DFT results

Calculations on a Be-for-Al substitution neighboring a Ca-for-Al substitution in wurtzite aluminum nitride in No. 186 (charge -1, spin 1/2, about C1 symmetry, nucleus: Al with 4 N at 1.85 to 1.92 Å, 1.92 Å from the atom with the most spin) with r2SCAN on HSE06 geometries yield an aluminum-27 nuclear quadrupole coupling eQV_zz/h of 5.40 MHz and a Voronoi spin population of the atom of 0.000 electrons.
Calculations on a Ta-for-Al substitution in alpha-alumina (charge -3, spin 1/2, about C1 symmetry, nucleus: Al with 6 O at 1.72 to 2.02 Å, 3.5 Å from the atom with the most spin) with HSE06 (remark: this charge is never the stable one) yield an aluminum-27 nuclear quadrupole coupling eQV_zz/h of -10.5 MHz, an electric field gradient asymmetry parameter of 0.30, a Voronoi spin population of the atom of 0.002 electrons, a s contribution to the site's PAW-sphere spin magnetisation of 0.001 electrons and a p contribution to the site's PAW-sphere spin magnetisation of 0.001 electrons.